DFT results

RhIn4(001) slab in P4/mmm, 6.0 Å thin film by WC (remark: doubtful: it includes the strain energy of another functional's geometry) → γ_surf 0.71 J m-2
SrRu2Ge2(101) slab in I4/mmm, 4.0 Å thin film by GGA-PBEsol → γ_surf 1.70 J m-2
PdAgS4(010) slab in P2/c, 11.6 Å thin film by HISS (remark: doubtful: it includes the strain energy of another functional's geometry) → γ_surf 0.14 J m-2
L12 TaRh3(111) slab, 4.4 Å thin film by optB88-vdW (remark: doubtful: it includes the strain energy of another functional's geometry) → γ_surf 2.51 J m-2
Ti4RuCoCu2(110) slab in P4mm, 10.8 Å thin film by r²SCAN (remark: doubtful: it includes the strain energy of another functional's geometry) → γ_surf 2.04 J m-2
Ir3Co(100) slab in I4/mmm, 3.7 Å thin film by PET-OMat-S (machine-learned potential) → γ_surf 2.70 J m-2
Zr2PdGa(110) slab in P4/mmm, 6.4 Å thin film by r²SCAN → γ_surf 1.58 J m-2
TiTaSb in I4/mmm, (001) surface, 14.3 Å film by PET-OMat-S (machine-learned potential) → γ_surf 0.58 J m-2